First-principles data

crystal & method & remark & stretched Al-C bond length in the TS geometry (bond breaking) [angstrom] & ν‡ (magnitude of the imaginary frequency, fixed slab) [cm-1] & net charge on the adsorbate at the saddle point (Bader partitioning) [e] & ZPE(TS) − ZPE(reactant state) [eV] \\
\hline
the reaction Al(CH3)3Cl* → Al(CH3)2Cl* + CH3* on Al/Cu-terminated η2-CuAl(001) (axes b < c < a) & rev-vdW-DF2 & further bonds break past the saddle & 2.83 & 113 & -1.24 & -0.01 \\
reaction Al(CH3CH(CH2)CH3)2(MeCp)* → Al(CH3CH(CH2)CH3)(MeCp)* + CH3CH(CH2)CH3* on Al-terminated D023-ZrAl3(110) & rev-vdW-DF2 & - & 2.49 & 103 & -0.94 & -0.01 \\